V7 Zn1 (I4/mmm) | PET-OMat-S (machine-learned potential) | incompressibility: 160 GPa
Ag5 W1 Zn4 (P4/mmm) | BEEF-vdW | DOS within ~0.2 eV of EF: 0.367 states/eV per atom